Calculated properties

PBEsol ΔSCF on r²SCAN+rVV10 geometries run on clean C54-TiSi2(001), surface Ti atom (bonded to 2 H and 8 Si; level with the adsorbate-free surface's top heavy atom) beside intact adsorbed H2, adsorbed at an areal density of 0.64/nm² (remark: its lab check passed, but had no case like this; the thin slab distorts; the surface is metastable, as it has a lower form) finished: Ti 2p3/2 core-level shift with respect to the substrate line = 0.35 eV
RPBE ΔSCF on r²SCAN+rVV10 geometries run on bare TiN(100), surface Ti atom (bonded to 5 N, and to Cl of the adsorbate; 0.1 Å below the adsorbate-free surface's top heavy atom; one of 3 alike) beside intact adsorbed SiHCl3, coverage 0.86 per nm² (remark: its lab check passed, but had no case like this; at best metastable, as a reacted form is lower) finished: Ti 2p3/2 core-level shift with respect to the substrate line = -0.01 eV